Task: estimate the DFT-r2SCAN result for a neutral Mg-site vacancy (V_{Mg}) (site 3 of 3) in Mg3PdCu [Cmcm, no. 63] (30-atom supercell).
Answer: N(E) within ~0.4 eV of EF 0.336 states/eV per atom

Task: estimate the DFT-HSE06 result for Cd4MgS3Te2 [Cm, no. 8].
Answer: average distance d_avg from Te to the 4 nearest atoms 2.793 Å

Task: estimate the DFT-r2SCAN result for V2MoCr(110) [Fm-3m, no. 225] (12.6 Å thick film).
Answer: avg. NN distance rNN 2.522 Å, slab thickness d between the centres of the outermost atoms 10.59 Å and closest atom–atom distance 2.470 Å

Task: estimate the DFT-HSE06 result for In5N2PAs2(11-20) [R3m, no. 160] (7.9 Å thick film).
Answer: theoretical band gap Eg 1.07 eV